Computed values

Cu self-diffusion along the Σ11 (113)[1-10] symmetric tilt grain boundary in fcc Cu / RPBE (remark: the same calculation in r2SCAN missed its lab check) / vacancy migration barrier along [1-10] (Cu vacancy) 0.23 eV / vacancy migration barrier along [33-2] (Cu vacancy) 0.63 eV / activation energy for Cu self-interstitial migration along [1-10] 0.48 eV / activation energy for Cu self-interstitial migration along [33-2] 0.48 eV
Cu self-diffusion along the coherent interface of Cu(111) with two sheets of h-BN, commensurate 1:1 interface supercell, rotated 0°, BN strained 0.7%/0.7% / RPBE+D4 (remark: the same calculation in r2SCAN missed its lab check; an idealized interface) / vacancy migration barrier along [-101] (Cu vacancy) 0.69 eV / vacancy migration barrier along [1-21] (Cu vacancy) 0.69 eV / activation energy for Cu self-interstitial migration along [-101] 0.17 eV / activation energy for Cu self-interstitial migration along [1-21] 0.17 eV